Q: What does DFT (PBEsol) give for tetragonal intermetallic Hf$_4$ZrTiSn$_2$ (I4/mmm)?
A: The transverse speed of sound in a polycrystal is 2.049 km/s and the elastic Debye temperature is 249.8 K.

Task: estimate the DFT (PBEsol) result for monoclinic magnesium zinc cadmium oxide (Mg$_4$ZnCdO$_6$) (C2/m).
Answer: transverse speed of sound in a polycrystal 4.209 km/s and elastic Debye temperature 644.7 K

Q: What does N12 give for monoclinic Ca$_2$CN$_2$Cl$_2$ (C2/m)?
A: The transverse speed of sound in a polycrystal is 3.096 km/s and the elastic Debye temperature is 393.9 K.

Task: estimate the DFT (PBEsol) result for monoclinic Ge$_4$C (C2/m).
Answer: transverse speed of sound in a polycrystal 3.410 km/s and elastic Debye temperature 428.9 K

Task: estimate the PET-MAD-S 1.6 (machine-learned potential) result for Cs3Ga3SbAs2H3 (R3).
Answer: transverse speed of sound in a polycrystal 2.062 km/s and elastic Debye temperature 231.1 K

Q: What does DFT (PBEsol) give for orthorhombic magnesium cadmium zinc telluride (MgCd$_2$Zn$_2$Te$_5$) (Imm2)?
A: The transverse speed of sound in a polycrystal is 1.742 km/s and the elastic Debye temperature is 184.3 K.

Q: What does DFT (PBEsol) give for orthorhombic RbNa$_2$AgSO (Pmn2$_1$)?
A: The transverse speed of sound in a polycrystal is 1.774 km/s and the elastic Debye temperature is 205.4 K.

Task: estimate the r2SCAN meta-GGA result for tetragonal B$_2$AsP (P$\bar{4}$m2).
Answer: transverse speed of sound in a polycrystal 6.069 km/s and elastic Debye temperature 850.3 K

Q: What does DFT (PBEsol) give for orthorhombic strontium calcium palladium oxide (SrCaPd$_2$O$_6$) (Amm2)?
A: The transverse speed of sound in a polycrystal is 3.421 km/s and the elastic Debye temperature is 502.6 K.

Q: What does Stillinger-Weber (force field) give for monoclinic Cd$_6$Te$_4$SSe (Cm)?
A: The transverse speed of sound in a polycrystal is 2.035 km/s and the elastic Debye temperature is 214.6 K.

Q: What does Stillinger-Weber (force field) give for monoclinic Cd$_3$HgZn$_2$Te$_5$Se (Cm)?
A: The transverse speed of sound in a polycrystal is 1.821 km/s and the elastic Debye temperature is 193.3 K.

Task: estimate the PET-OMat-S (machine-learned potential) result for monoclinic MgCd$_4$Te$_3$S$_2$ (Cm).
Answer: transverse speed of sound in a polycrystal 1.721 km/s and elastic Debye temperature 182.2 K

Task: estimate the PET-OMat-S (machine-learned potential) result for tetragonal intermetallic Li$_2$CuNi$_5$ (I4/mmm).
Answer: transverse speed of sound in a polycrystal 2.726 km/s and elastic Debye temperature 410.1 K

Task: estimate the MACE-MPA-0 (machine-learned potential) result for orthorhombic intermetallic MgZnZr$_2$Rh$_2$ (Imma).
Answer: transverse speed of sound in a polycrystal 2.509 km/s and elastic Debye temperature 322.2 K

Task: estimate the r2SCAN meta-GGA result for tetragonal Cu$_2$GaBS$_4$ (I$\bar{4}$).
Answer: transverse speed of sound in a polycrystal 3.416 km/s and elastic Debye temperature 447.8 K

Q: What does DFT (PBEsol) give for orthorhombic ZnCd$_3$Se$_2$Te$_2$ (Amm2)?
A: The transverse speed of sound in a polycrystal is 1.692 km/s and the elastic Debye temperature is 183.3 K.

Q: What does EAM (force field) give for orthorhombic intermetallic PdPt$_3$Ag$_4$ (C222)?
A: The transverse speed of sound in a polycrystal is 1.884 km/s and the elastic Debye temperature is 254.7 K.

Q: What does HSE06 hybrid DFT give for tetragonal intermetallic Gd$_3$RhZn$_2$ (P4/mmm)?
A: The transverse speed of sound in a polycrystal is 1.270 km/s and the elastic Debye temperature is 151.4 K.

Task: estimate the DFT (PBEsol) result for NbPt (Pmma).
Answer: transverse speed of sound in a polycrystal 2.829 km/s and elastic Debye temperature 374.1 K

Task: estimate the MACE-MPA-0 (machine-learned potential) result for Zr4As3PTe2Se2 (P1).
Answer: transverse speed of sound in a polycrystal 2.623 km/s and elastic Debye temperature 310.0 K

Task: estimate the DFT (PBEsol) result for monoclinic calcium zirconium tin nitride (Ca$_2$ZrSnN$_4$) (P2/m).
Answer: transverse speed of sound in a polycrystal 4.434 km/s and elastic Debye temperature 620.8 K

Q: What does DFT (PBEsol) give for monoclinic AcLu$_3$O$_4$Se$_2$ (Cm)?
A: The transverse speed of sound in a polycrystal is 2.509 km/s, the elastic Debye temperature is 320.3 K and the hole mass (harmonic mean over directions) is 0.742 m_e.

Q: What does PET-OMat-S (machine-learned potential) give for orthorhombic intermetallic LaTi$_2$CoIr (Cmcm)?
A: The transverse speed of sound in a polycrystal is 1.721 km/s and the elastic Debye temperature is 217.1 K.

Task: estimate the PET-OMAD-S+D3(BJ) (machine-learned potential) result for monoclinic K$_2$Na$_2$Cu$_4$TeSe$_3$ (Cm).
Answer: transverse speed of sound in a polycrystal 2.398 km/s and elastic Debye temperature 287.7 K